DFT results

Crystal & Space group & Case & Method & Remark & Result \\
\hline
HfMoSi4 & P4/mmm & (110) surface, 4.5 Å film & DFT (LDA) & - & density of states within about 0.2 eV of the Fermi level 0.614 states/eV per atom \\
ScZr2P & Cmcm & (001) surface, 12.5 Å film & DFT (r2SCAN) & - & density of states within about 0.2 eV of the Fermi level 0.903 states/eV per atom \\
Sc4HfAl2 & R-3m & (10-11) surface, 8.2 Å film & r2SCAN+SOC & - & density of states within about 0.2 eV of the Fermi level 1.380 states/eV per atom \\
cubic IrMgNiSc & F-43m, #216 & - & DFT (PBEsol) & - & density of states within about 0.2 eV of the Fermi level 0.368 states/eV per atom; mean Fermi velocity 4.203 10⁵ m/s; shear modulus (Hill average) 49.06 GPa; Young's modulus (Hill average) 131.6 GPa; elastic constant C11 169.2 GPa; elastic constant C12 122.3 GPa \\
rhombohedral CoSi4Ti & R-3m, #166 & (11-20)-oriented surface, t_film = 3.6 Å & hybrid DFT (HSE06) & - & density of states within about 0.2 eV of the Fermi level 0.332 states/eV per atom \\
AuAg4 & R-3m & (10-11) surface, 9.9 Å film & DFT (r2SCAN) & - & density of states within about 0.2 eV of the Fermi level 0.249 states/eV per atom \\
tetragonal SeTeY2 & P4mm, #99 & (1 1 0)-oriented surface, t_film = 14.5 Å & LDA+SOC & - & density of states within about 0.2 eV of the Fermi level 0.530 states/eV per atom \\
trigonal CTaTi & P3m1, #156 & (11-20)-oriented surface, t_film = 6.1 Å & DFT (r2SCAN) & - & density of states within about 0.2 eV of the Fermi level 0.740 states/eV per atom \\
CrCo3 & P63/mmc & (0001) surface, 7.8 Å film & DFT (r2SCAN) & doubtful & density of states within about 0.2 eV of the Fermi level 0.903 states/eV per atom; spin polarisation near the Fermi level -39.96 %; largest spin moment on one atom 2.663 μB \\
tetragonal Ca4NPd2 & I4/mmm, #139 & (1 0 0)-oriented surface, t_film = 7.0 Å & hybrid DFT (HSE06) & doubtful: the k-mesh, or the interpolation on it, may be too coarse & density of states within about 0.2 eV of the Fermi level 0.289 states/eV per atom \\
rhombohedral CHf3N2Zr & R3m, #160 & (11-20)-oriented surface, t_film = 8.0 Å & TASK & - & density of states within about 0.2 eV of the Fermi level 0.374 states/eV per atom \\
hexagonal Al3Ti4 & P63/m, #176 & (0001)-oriented surface, t_film = 6.7 Å & DFT (PBEsol) & - & density of states within about 0.2 eV of the Fermi level 1.228 states/eV per atom \\
Sc5CN4 & I4/m & (001) surface, 6.7 Å film & TM & - & density of states within about 0.2 eV of the Fermi level 0.394 states/eV per atom \\
rhombohedral CoCuSn4 & R-3m, #166 & (11-20)-oriented surface, t_film = 8.8 Å & SOGGA & doubtful & density of states within about 0.2 eV of the Fermi level 0.425 states/eV per atom \\
trigonal La2Pd6Zn & P-3m1, #164 & (10-10)-oriented surface, t_film = 9.9 Å & rev-vdW-DF2 & - & density of states within about 0.2 eV of the Fermi level 0.374 states/eV per atom \\
tetragonal Ge4LaSr & I-4m2, #119 & (1 0 0)-oriented surface, t_film = 6.7 Å & DFT (r2SCAN) & - & density of states within about 0.2 eV of the Fermi level 0.463 states/eV per atom \\
trigonal AuPdSbSn & P3m1, #156 & (11-20)-oriented surface, t_film = 6.3 Å & N12 & - & density of states within about 0.2 eV of the Fermi level 0.569 states/eV per atom \\
orthorhombic HfIn2 & Cmmm, #65 & (0 1 0)-oriented surface, t_film = 6.7 Å & hybrid DFT (HSE06) & doubtful & density of states within about 0.2 eV of the Fermi level 0.420 states/eV per atom \\
Sr2Ir2Sn & C2/c & - & hybrid DFT (HSE06) & - & density of states within about 0.2 eV of the Fermi level 0.123 states/eV per atom \\
tetragonal Ga3YZn & I4mm, #107 & (1 0 0)-oriented surface, t_film = 8.3 Å & hybrid DFT (HSE06) & - & density of states within about 0.2 eV of the Fermi level 0.239 states/eV per atom \\
Cu2RhSe4 & P2/m & (001) surface, 5.7 Å film & DFT (r2SCAN) & - & density of states within about 0.2 eV of the Fermi level 0.586 states/eV per atom \\
orthorhombic GaLa2Ni2 & Cmmm, #65 & (1 1 0)-oriented surface, t_film = 11.3 Å & r2SCAN+SOC & - & density of states within about 0.2 eV of the Fermi level 0.691 states/eV per atom \\
tetragonal AgHf2Pd3 & P4mm, #99 & (1 1 0)-oriented surface, t_film = 4.8 Å & r2SCAN+SOC & - & density of states within about 0.2 eV of the Fermi level 0.598 states/eV per atom \\
hexagonal Co2NiPd & P-6m2, #187 & (11-20)-oriented surface, t_film = 5.1 Å & hybrid DFT (HSE06) & - & density of states within about 0.2 eV of the Fermi level 0.217 states/eV per atom; spin polarisation near the Fermi level 9.64 %; largest spin moment on one atom 2.286 μB \\
trigonal N3ScZr2 & P-3m1, #164 & (10-10)-oriented surface, t_film = 11.1 Å & TM & - & density of states within about 0.2 eV of the Fermi level 0.374 states/eV per atom \\
hexagonal Sn2V & P6422, #181 & (0001)-oriented surface, t_film = 4.9 Å & DFT (r2SCAN) & - & density of states within about 0.2 eV of the Fermi level 0.719 states/eV per atom; spin polarisation near the Fermi level 27.62 %; largest spin moment on one atom 3.031 μB \\
rhombohedral CHfSZr & R3m, #160 & - & mBEEF & - & density of states within about 0.2 eV of the Fermi level 0.097 states/eV per atom \\
tetragonal AsFeK & P4/nmm, #129 & (1 0 0)-oriented surface, t_film = 9.6 Å & DFT (PBEsol) & - & density of states within about 0.2 eV of the Fermi level 0.689 states/eV per atom; spin polarisation near the Fermi level -18.15 %; largest spin moment on one atom 1.729 μB \\
orthorhombic CoSi2Zr3 & Pnma, #62 & (0 0 1)-oriented surface, t_film = 10.3 Å & r2SCAN+rVV10 & - & density of states within about 0.2 eV of the Fermi level 0.769 states/eV per atom \\
tetragonal CaCu4Ni2 & I4/mmm, #139 & (1 0 1)-oriented surface, t_film = 11.3 Å & HISS & - & density of states within about 0.2 eV of the Fermi level 0.241 states/eV per atom \\
Sc2Zn2Al & P4/mbm & - & AM05 & doubtful & density of states within about 0.2 eV of the Fermi level 0.649 states/eV per atom \\
tetragonal Cu4Pt5W & P4/mmm, #123 & (1 1 0)-oriented surface, t_film = 3.9 Å & DFT (r2SCAN) & - & density of states within about 0.2 eV of the Fermi level 0.912 states/eV per atom \\